Compound  Symmetry  System  Functional  Remark  Result
amorphous In-Ga-Zn oxide (In:Ga:Zn = 4:2:3)  -  O atom (bonded to 3 In and 1 Zn; 3.85 Å from the defect) at interstitial H (charge +1; as a hydroxyl; nearest metals Zn at 2.3 Å, In at 2.6 Å, In at 2.6 Å, Zn at 2.6 Å and In at 3.0 Å)  LAK on r2SCAN geometries  such values missed their lab check; a learned potential made the glass; the structure isn't a minimum in HSE06; includes a lasting rearrangement of the glass  quadrupole coupling C_Q of ¹⁷O -2.05 MHz
bare W(110)  -  dichlorobis(cyclopentadienyl)hafnium adsorbed on a full inhibitor layer of aniline (bound by aniline → C6H6N* + ½ H2; 2.0 per nm²), less one molecule per cell,, 1.48 nm² cell, gas at 10 Pa  transition-state theory on optB88-vdW//r2SCAN+rVV10  not checked against measurements; with estimated vibrations  log10 of the equilibrium fractional coverage by the intact molecule, ignoring reactions (250 °C) -0.8
HN(CH$_3$)$_2$* on Mo(111)  -  -  detailed balance with unit sticking on RPBE//rev-vdW-DF2  the same calculation in rev-vdW-DF2 missed its lab check on binding energies  log10 of the desorption rate constant in s⁻¹ (200 °C) 10.6; log10 of the desorption rate constant in s⁻¹ (300 °C) 11.5; log10 of the desorption rate constant in s⁻¹ (400 °C) 12.1
neutral loss of AsH$_3$ on electron ionization of gaseous SiH$_2$(AsH$_3$) (products: SiH$_2$⁺ + AsH$_3$ + 2 e⁻)  -  -  CCSD(T)//ωB97X-D3(BJ)  not checked against measurements  thermochemical threshold energy at 0 K 9.83 eV
YRhIn  P-62m  r2SCAN structure  HSE  -  ballistic conductance per area (across the (0001) plane) 0.454 ×10¹⁵ S/m²; ballistic conductance per area (across the (10-10) plane) 0.322 ×10¹⁵ S/m²; ballistic conductance per area (across the (11-20) plane) 0.327 ×10¹⁵ S/m²; ballistic conductance per area (across the (10-11) plane) 0.462 ×10¹⁵ S/m²
amorphous InGaZnO4 (cooled at 3 K/ps)  -  O atom (bonded to 2 In and 1 Ga; 2.92 Å from the defect) at interstitial H (charge -1; as H on metal; nearest metals Ga at 1.6 Å, Zn at 2.0 Å, Ga at 2.7 Å, Ga at 2.8 Å and Zn at 3.0 Å)  r²SCAN  such values missed their lab check; a learned potential made the glass; usually not the lowest form at this charge  quadrupole coupling C_Q of ¹⁷O 5.28 MHz; field-gradient asymmetry η 0.32
the gas-phase dissociation FeI(CO)⁺ → Fe(CO) + I⁺  -  -  ωB97M-V//ωB97X-D3(BJ)  not checked against measurements; includes a large, rough spin-orbit shift; a ground state's spin is unsure  dissociation energy at 0 K 6.04 eV
TiO$_2$ in the rutile structure with Al on 2 of the Ti sites and 1 O site left vacant in 16 formula units  -  (101) film, biaxial strain ε = -1%, minimum-energy configuration among those sampled, P1, ideal rutile coordinate system  PBEsol on r2SCAN+rVV10 geometries  this method missed its lab check; the rutile cell can't hold a distortion that may lower it; for one orientation of the dopants  optical permittivity along a 6.29; optical permittivity along b 6.27; optical permittivity along c 7.66
bare Ru(0001) surface  -  tetrakis(dimethylamido)hafnium adsorbed on a full inhibitor layer of iodoethane (bound by EtI → C2H4* + I* + ½ H2; 2.5 per nm²), less one molecule per cell,, cell footprint 1.57 nm²  rev-vdW-DF2//r2SCAN+rVV10  not checked against measurements; the inhibitors move aside, over an unknown barrier  molecular adsorption energy (negative if bound) -0.69 eV
gaseous NbH4  -  name: niobium tetrahydride  r2SCAN-D4//ωB97X-D3(BJ)  not checked against measurements  vertical ionization energy 8.37 eV; adiabatic ionization energy (the cation is rearranged) 7.77 eV; vertical electron affinity 1.59 eV; adiabatic electron affinity 1.80 eV; anion vertical detachment energy 1.89 eV
CH$_2$* dissociation to CH* + H* on Ni-terminated δ-Ni$_2$Si(100) (cell axes ordered b < a < c)  -  -  rev-vdW-DF2  -  C-H distance in the transition state (breaking bond) 1.88 Å; magnitude of the transition state's imaginary frequency (rigid slab) 459 cm-1; net Bader charge on the adsorbate in the transition state -0.98 e; zero-point correction to the forward barrier -0.14 eV
a-Ga-Zn-O (cation ratio Ga:Zn = 1:5)  -  O atom (bonded to 4 Zn; 3.76 Å from the defect) at interstitial H (charge -1; as a hydroxyl; nearest metals Zn at 2.4 Å, Zn at 2.4 Å, Zn at 2.6 Å, Zn at 2.6 Å and Zn at 3.3 Å)  r²SCAN  not checked against measurements; a learned potential made the glass; it may ionize in a larger cell; metals trap two of the electrons, and in HSE06 such forms are almost never as stable as charge +1; includes a lasting rearrangement of the glass; without the cell's charged background, about 0.2 eV higher per unit of positive charge; with the core hole its sign may differ  initial-state O 1s binding-energy shift (relative to its element's mean in the defect-free film) -0.09 eV; initial-state O 1s binding-energy shift (relative to the same atom without the defect) -0.14 eV
Sc- and F-doped o-HfO$_2$ (Pca2₁), Sc on 3.12% of cation sites and F on 1.56% of anion sites  -  0 GPa, one Hf$_{31}$ScO$_{63}$F quasirandom supercell, spatially uniform +P to −P switching, cross-plane oxygen motion through Pbcm  GGA-PBEsol  not checked against measurements  switching barrier 165.3 meV per formula unit; energy of the reversed state relative to the start, with the dopants left in place 0.0 meV per formula unit; spontaneous polarization (half the charge switched along c) 66.9 μC/cm²
a-In-Ga-O (cation ratio In:Ga = 3:1)  -  Ga atom (bonded to 5 O; 2.86 Å from the defect) at interstitial H (charge +1; as a hydroxyl; nearest metals In at 2.8 Å, Ga at 2.9 Å, In at 2.9 Å, In at 3.1 Å and In at 3.1 Å)  LAK on r2SCAN geometries  such values missed their lab check; a learned potential made the glass; includes a lasting rearrangement of the glass  quadrupole coupling C_Q of ⁷¹Ga 7.5 MHz
gas-phase reaction In(NiPr2)3 → In(NiPr2)2 + NiPr2  -  -  a collision-limit estimate on ωB97M(2)//PBE0-D3(BJ)  not checked against measurements  log10 of an upper bound on the high-pressure rate constant in s⁻¹ (200 °C) -4.2; log10 of an upper bound on the high-pressure rate constant in s⁻¹ (300 °C) 0.2; log10 of an upper bound on the high-pressure rate constant in s⁻¹ (400 °C) 3.3
reaction IrO(cod)* → Ir(cod)* + O* on Ir(111)  -  cod: 1,5-cyclooctadiene  RPBE//rev-vdW-DF2  -  activation barrier from the adsorbed reactant 0.03 eV
adsorbate-free GaAs(001) with the c(4×4)α structure  -  neutral P atom on As's site, cell cross-section 1.28 nm² parallel to the surface  RPBE//r2SCAN+rVV10  r2SCAN+rVV10 missed its lab check  segregation energy from the eighth atomic layer to the sixth atomic layer (negative if favourable) 0.00 eV
the gas-phase dissociative electron attachment e⁻ + Ti(NH2)2(NMe2)2 → Ti(NH2)(NMe2)2 + NH2⁻  -  -  ωB97M-V//ωB97X-D3(BJ)  not checked against measurements  thermochemical threshold energy at 0 K 2.99 eV
the reactant complex of the gas-phase protolysis RhCl(PF3)2 + CH3OH → Rh(CH3O)(PF3)2 + HCl  -  singlet  PW6B95-D3(BJ)//ωB97X-D3(BJ)  not checked against measurements  enthalpy at 298 K relative to the separated reactants -106.4 kJ/mol
bare Cu(111) surface  -  reaction [C4H9S]* + CoCp2 → C5H5* + [C4H9S]Co(C5H5) (CoCp2 = bis(cyclopentadienyl)cobalt) at a full inhibitor layer of butanethiol (bound by BuSH → C4H9S* + ½ H2; 6.1 per nm²), lateral cell area 1.48 nm², under 10 Pa of gas  transition-state theory on rev-vdW-DF2//r2SCAN+rVV10  not checked against measurements; an inhibitor lifts off the surface, over an unknown barrier; from a constrained structure, not a true saddle; the final products' energy is unknown; with estimated vibrations  log10 of the net rate per site in s⁻¹, ignoring competing reactions (150 °C) -47.7; log10 of the net rate per site in s⁻¹, ignoring competing reactions (250 °C) -38.9; log10 of the net rate per site in s⁻¹, ignoring competing reactions (350 °C) -32.8
amorphous In-Ga-Zn-O (In:Ga:Zn = 2:1:2)  -  Ga atom (bonded to 4 O; to 5 O without the defect; 2.46 Å from the defect) at an O vacancy holding two H (charge 0; as two H on metals; the missing O was bonded to 1 In, 1 Ga and 2 Zn; nearest metals Zn at 2.0 Å, Zn at 2.0 Å, Ga at 2.5 Å, In at 2.8 Å and Zn at 3.1 Å)  r²SCAN  not checked against measurements; a learned potential made the glass; includes a lasting rearrangement of the glass; with the core hole its sign may differ  initial-state Ga 1s binding-energy shift (relative to its element's mean in the defect-free film) 0.15 eV; initial-state Ga 1s binding-energy shift (relative to the same atom without the defect) 0.41 eV
OH-terminated amorphous HfO$_2$ (6.7 OH nm⁻²)  -  2,2,6,6-tetramethyl-3,5-heptanedione (enol) adsorbed, lateral cell area 2.39 nm², under 10 Pa of gas  transition-state theory on ωB97M-V//r2SCAN+rVV10  not checked against measurements; one patch of a glass that a learned potential made  log10 of the equilibrium fractional coverage by the intact molecule, ignoring reactions (250 °C) 0.0
diamond cubic Si  Fd-3m  Y on Si's site, charge 0, spin 1/2, about C1 symmetry, nucleus: Si with 4 Si at 2.34 to 2.36 Å, 5.27 Å from the atom with the most spin  PBEsol on HSE06 geometries  sensitive to the k-mesh  net spin on the atom (in its Voronoi cell) 0.018 electrons
gas-phase abstraction Ir(EtCp)(chd) + CH3 → Ir(cyclo[C(CHCH3)CHCHCHCH])(chd) + CH4  -  chd: 1,3-cyclohexadiene  transition-state theory with Eckart tunneling on PBE0-D3(BJ)//ωB97X-D3(BJ)  not checked against measurements  log10 of the rate constant in cm³ molecule⁻¹ s⁻¹ (100 °C, high-pressure limit) -16.0; log10 of the rate constant in cm³ molecule⁻¹ s⁻¹ (200 °C, high-pressure limit) -15.5; log10 of the rate constant in cm³ molecule⁻¹ s⁻¹ (300 °C, high-pressure limit) -15.1; log10 of the rate constant in cm³ molecule⁻¹ s⁻¹ (400 °C, high-pressure limit) -14.8